Calculations on the band of the rock of SiH2 bonded to Cl and Sn (one mode per cell) at the reacting site after the step SiH2Cl2(g) → SiH2Cl* + Cl* (at the two atoms of one dimer (bare Si and bare Sn)) on Si(001)-(2×1) surface terminated with hydrogen except at the reaction site (2.4 nm² cell) with GGA-PBEsol (remark: the product may have lower forms) yield a harmonic vibrational frequency of 418 cm⁻¹. With r2SCAN+rVV10, we obtain for the band of the Hf-O stretch of OH bonded to Hf (the higher in wavenumber of 2 such; one mode per cell) at the reacting site after the step Hf-O-H* + SiCl4 → Hf-O-SiCl3* + HCl (earlier: HfCl4 binds at O-H and loses Cl as HCl, then H2O replaces the grafted group's Cl with OH, releasing HCl (three times)) on α-cristobalite SiO2(101) slab bearing 4.9 single silanols (≡Si-OH) per square nanometer of surface (1.6 nm² cell) (remark: such values missed their lab check in r2SCAN+rVV10; the product may have lower forms) a harmonic vibrational frequency of 633 cm⁻¹.